compound; space group; system; functional; remark; result
InCu3O2; R-3m, rhombohedral; nitrogen replacing oxygen (N_O), 1-in-8 replacement; DFT (PBEsol); -; "a-axis length 5.715 angstrom; unit cell dimension c 9.669 angstrom; average of the 3 shortest interatomic distances from the doping site 1.816 angstrom; change in average atomic volume -1.573 %"
Ge2SSe; Pmn21, orthorhombic; bromine replacing selenium (Br_Se), (010) biaxial strain ε∥ = +2.4% (ordered-cell indexing), 25% Br; rev-vdW-DF2; -; "a-axis length 3.877 angstrom; length of lattice vector b 10.69 angstrom; unit cell dimension c 4.458 angstrom; average of the 3 shortest interatomic distances from the doping site 2.944 angstrom; change in average atomic volume 0.358 %"
WRu; P-6m2, hexagonal; -; DFT (PBEsol); -; "a-axis length 2.755 angstrom; unit cell dimension c 4.423 angstrom"
Pt4SSe6Te; P3m1, trigonal; chlorine replacing selenium (Cl_Se) (site 3 of 6), 1-in-24 replacement; PBE+D3(BJ); -; "a-axis length 3.786 angstrom; unit cell dimension c 19.34 angstrom; average of the 3 shortest interatomic distances from the doping site 2.589 angstrom; change in average atomic volume 0.276 %"
Si3CGe2; P3m1; Bi substituting for Ge (site 1 of 2), 1 in 8; DFT (PBEsol); -; "a-axis length 3.680 angstrom; unit cell dimension c 9.149 angstrom; average of the 4 shortest interatomic distances from the doping site 2.576 angstrom; change in average atomic volume 3.426 %"
HfTiCl8; P2, monoclinic; niobium replacing titanium (Nb_Ti), 1-in-4 replacement; PBE+D3(BJ); -; "a-axis length 6.086 angstrom; length of lattice vector b 7.354 angstrom; unit cell dimension c 6.250 angstrom; average of the 6 shortest interatomic distances from the doping site 2.436 angstrom; change in average atomic volume 0.683 %"
Al4P2S3; P-6m2; -; DFT (PBE); -; "a-axis length 7.542 angstrom; unit cell dimension c 3.485 angstrom; ρ 2.573 g cm⁻³; mean nearest-neighbour distance 2.408 angstrom; minimum atomic pair distance r_min 2.367 angstrom"
AgCuNiSn; F-43m, cubic; antimony replacing tin (Sb_Sn), 1-in-8 replacement; DFT (PBEsol); -; "a-axis length 6.169 angstrom; average of the 8 shortest interatomic distances from the doping site 2.657 angstrom; change in average atomic volume 0.228 %"
TaWMo3P5; P3m1; C substituting for P (site 4 of 5), 1 in 20; DFT-LDA; -; "a-axis length 3.193 angstrom; unit cell dimension c 15.85 angstrom; average of the 6 shortest interatomic distances from the doping site 2.331 angstrom; change in average atomic volume -1.333 %"
Fe2CoNiB4; Pm, monoclinic; -; DFT (PBEsol); -; "a-axis length 3.940 angstrom; length of lattice vector b 2.986 angstrom; unit cell dimension c 5.208 angstrom; conventional-cell β 90.85 °"
HfTiV2O8; Cm, monoclinic; -; DFT (PBEsol); -; "a-axis length 12.40 angstrom; length of lattice vector b 3.777 angstrom; unit cell dimension c 6.546 angstrom"
WSi2; Immm; In substituting for Si, under -0.5% of biaxial strain in the (100) plane, 1 in 18; DFT (PBEsol); -; "a-axis length 3.186 angstrom; length of lattice vector b 3.255 angstrom; unit cell dimension c 7.775 angstrom; average of the 10 shortest interatomic distances from the doping site 2.674 angstrom; change in average atomic volume 1.296 %"
GaAl2As3; Cm; Be substituting for Al, 1 in 10; DFT (r2SCAN); -; "a-axis length 6.907 angstrom; length of lattice vector b 11.96 angstrom; unit cell dimension c 3.984 angstrom; average of the 4 shortest interatomic distances from the doping site 2.291 angstrom; change in average atomic volume -1.755 %"
Nb2CN; Imm2, orthorhombic; boron replacing carbon (B_C), 25% B doping; DFT (r2SCAN); -; "a-axis length 3.017 angstrom; length of lattice vector b 5.739 angstrom; unit cell dimension c 5.237 angstrom; average of the 6 shortest interatomic distances from the doping site 2.273 angstrom; change in average atomic volume 1.401 %"
WMo3S8; Pmm2, orthorhombic; chromium replacing molybdenum (Cr_Mo) (site 3 of 3), 16.7% Cr doping; PBE+D3(BJ); doubtful; "a-axis length 3.137 angstrom; length of lattice vector b 12.08 angstrom; unit cell dimension c 5.433 angstrom; average of the 6 shortest interatomic distances from the doping site 2.320 angstrom; change in average atomic volume -1.113 %"
TaSbO5; Pm, monoclinic; fluorine replacing oxygen (F_O) (next to 2 Sb), 1-in-20 replacement; DFT (PBEsol); -; "a-axis length 3.874 angstrom; length of lattice vector b 3.868 angstrom; unit cell dimension c 6.810 angstrom; average of the 2 shortest interatomic distances from the doping site 2.031 angstrom; change in average atomic volume 1.671 %"
Co8Si3Ge; Pm; -; DFT (PBE); -; "a-axis length 4.931 angstrom; length of lattice vector b 3.736 angstrom; unit cell dimension c 7.088 angstrom"
InGaAlSb3; Imm2, orthorhombic; -; DFT (PBEsol); -; "a-axis length 4.438 angstrom; length of lattice vector b 4.445 angstrom; unit cell dimension c 18.71 angstrom; ρ 5.189 g cm⁻³; mean nearest-neighbour distance 2.692 angstrom; minimum atomic pair distance r_min 2.666 angstrom"
WMoTe4; P-6m2, hexagonal; biaxially strained by -1.5% in the (0001) plane; rev-vdW-DF2; -; "a-axis length 3.496 angstrom; unit cell dimension c 14.17 angstrom"
Pd2Al3; C2/m, monoclinic; biaxially strained by -1.5% in the (11-20) plane; DFT (PBEsol); -; "a-axis length 7.166 angstrom; length of lattice vector b 4.245 angstrom; unit cell dimension c 5.086 angstrom"
IrCuAl4; I422; Ru substituting for Ir, 1 in 4; DFT (PBEsol); -; "a-axis length 6.013 angstrom; unit cell dimension c 4.997 angstrom; average of the 10 shortest interatomic distances from the doping site 2.549 angstrom; change in average atomic volume -0.120 %"
HgZnSe2; R3m, rhombohedral; -; DFT (r2SCAN); -; "a-axis length 4.175 angstrom; unit cell dimension c 20.69 angstrom"
Sc3PO7; R3m; F substituting for O (4-fold site), 7.14% F; DFT (PBEsol); -; "a-axis length 8.347 angstrom; unit cell dimension c 7.263 angstrom; mean shortest interatomic distance from the doping site 1.713 angstrom; change in average atomic volume 2.256 %"
Mg2SnSiN4; I-4, tetragonal; copper replacing magnesium (Cu_Mg) (site 1 of 2), 1-in-8 replacement; DFT (PBEsol); -; "a-axis length 4.690 angstrom; unit cell dimension c 8.812 angstrom; average of the 4 shortest interatomic distances from the doping site 2.041 angstrom; change in average atomic volume -0.708 %"